Compound & System & Theory & Remark & Isotropic component of the tin-119 hyperfine tensor [MHz] & Anisotropic ¹¹⁹Sn hyperfine coupling constant b (A∥ = a + 2b) [MHz] \\
\hline
rutile SnO2 & N_O-Ga_Sn complex, charge -1, spin 1/2, about C2v symmetry, nucleus: Sn with 5 O at 2.07 to 2.09 Å and 1 N at 2.11 Å, 2.11 Å from the atom with the most spin, mean of 2 alike & DD-PBE0 on HSE06 geometries & the isotropic part lacks core polarization & 432 & 11.0 \\